DFT results

CH3N(CH)CH* dissociation into CH3NCH* and CH* on Ni(111) was studied in RPBE//rev-vdW-DF2, where its intrinsic activation energy of the surface step, from the adsorbed reactant equals 0.68 eV.
Within harmonic transition-state theory on optB88-vdW//rev-vdW-DF2, cyclo[C(CHC)CCHCHCH]_ad + O_ad → cyclo[C(CHC)CCCHCH]_ad + OH_ad on the (211) surface of Rh (remark: the same calculation in rev-vdW-DF2 missed its lab check on barriers) is found to have a log10 of the forward reaction rate per site in s⁻¹ at unit coverages and 200 °C of -2.8, a log10 of the forward reaction rate per site in s⁻¹ at unit coverages and 300 °C of 0.0, a log10 of the forward reaction rate per site in s⁻¹ at unit coverages and 400 °C of 1.9 and a log10 of the site-normalized backward rate constant in s⁻¹ at unit coverages, 300 °C of -0.2.
Within PBE0-D3(BJ)/SMD//B3LYP-D4, the cleavage of the Si–C bond in Si(OH)3-CH(SiH3)2 (model cluster for SiC or SiCO) by aqueous OH⁻ (3 additional explicit H₂O, etchant at 1 mol L⁻¹, associative reaction path) (remark: this method missed its lab check) is found to have a Gibbs free energy of the reactant complex relative to the separated reactants at 25 °C of -14.6 kJ/mol, a G_rel of the 1st TS (forming Si–O bond, 25 °C, zero at separated reactants) of 50.8 kJ/mol, a Gibbs energy of the addition intermediate at 25 °C measured from the isolated reactants of 27.9 kJ/mol, a G(TS2) − ΣG(isolated reactants) for Si–C bond breaking with H transfer at 25 °C of 66.2 kJ/mol and a Gibbs energy ΔG of the post-reactive complex relative to the reactants at infinite separation (25 °C) of -81.9 kJ/mol.
An O atom (bonded to 3 In and 1 Zn; 3.88 Å from the defect) at interstitial H (charge -1; as a hydroxyl; nearest metals Zn at 2.3 Å, In at 2.4 Å, In at 2.7 Å, In at 2.8 Å and In at 3.0 Å) in amorphous In-Ga-Zn oxide (In:Ga:Zn = 3:1:2) was studied in r2SCAN (remark: not checked against measurements; a learned potential made the glass; metals trap two of the electrons, and in HSE06 such forms are almost never as stable as charge +1; includes a lasting rearrangement of the glass; without the cell's charged background, about 0.2 eV higher per unit of positive charge; with the core hole its sign may differ), where its O 1s XPS binding energy shift (initial-state approximation) referenced to the mean of all O sites in the defect-free film equals 0.64 eV and its initial-state ΔBE(O 1s) vs. the same atom without the defect equals 0.38 eV.
Within r2SCAN, the Cu_Hf defect in HZO in No. 7 (net magnetization 2 μB (q = -1), 1 μB (q = -2)) (remark: from an extrapolated curve; such barriers missed their lab check, and real ones can be far lower) is found to have a classical electron capture barrier at charge -1 from the configuration coordinate diagram of 1.94 eV.
Within PBE0-D3(BJ)//ωB97X-D3(BJ), gas-phase silyl group transfer between RhCl(PF3)2 and SiH4 producing Rh(SiH3)(PF3)2 and HCl (remark: not checked against measurements) is found to have an enthalpy of reaction at 298 K of 35.0 kJ/mol.
Within r2SCAN+rVV10, La-doped layered hexagonal Al0.67Sc0.33N (8.33% of cation sites, layers held flat) (lattice-matched in plane to wurtzite (0001), biaxially strained by +1%, one SQS supercell (Al28Sc16La4N48)) is found to have a N effective coordination number of 3.5 and a mean bond length of nitrogen atoms of 1.944 Å.
Within transition-state theory on r2SCAN+rVV10, the reaction Si-O + H2 → Si-H + H-O of one molecule with one Si-O bond in amorphous SiO2 containing one OH for every six silicon atoms (simulated as Si36O75H6) (for one 1.63 Å Si–O bond selected for low product energy, attacked Si coordinated by 4 O, leaving O by 2 Si, Si–O–Si angle 125°) (remark: not checked against measurements; the glass is a bond-switching model; no tunnelling or back reaction) is found to have a log10 of the attempt frequency in s⁻¹ at 25 °C, including the zero-point energy factor of 12.4, a lg k at 400 °C (rate constant k in s⁻¹, reactant molecule already beside the bond) of -5.2, a log10 of the rate in s⁻¹, normalized per bond, at the equilibrium gas loading for 1 bar and 400 °C of -13.0, a log10 of the attempt frequency in s⁻¹ at 400 °C, including the zero-point energy factor of 12.2, a lg k at 900 °C (rate constant k in s⁻¹, reactant molecule already beside the bond) of 2.0 and a log10 of the rate in s⁻¹, normalized per bond, at the equilibrium gas loading for 1 bar and 900 °C of -4.7.